Computed values

1. CdSe(110) (F-43m)/AgAlO2(10-10) (P6_3/mmc): r²SCAN+rVV10 with HSE06 band edges VBM of the film relative to the substrate 0.83 eV, CBM of the film relative to the substrate -0.65 eV
2. Tl2BeF4(001) (Pnma)/Sr2ZnN2(001) (I4/mmm): r²SCAN+rVV10 with HSE06 band edges VBM of the film relative to the substrate -3.80 eV, CBM of the film relative to the substrate -0.36 eV
3. SrBi2O4(100) (C2/m)/CuGaTe2(110) (I-42d): r²SCAN+rVV10 with HSE06 band edges VBM of the film relative to the substrate -2.65 eV, CBM of the film relative to the substrate -0.31 eV
4. GaS(0001) (P6_3/mmc)/PbSe(100) (Fm-3m): r²SCAN+rVV10 with HSE06 band edges VBM of the film relative to the substrate -1.60 eV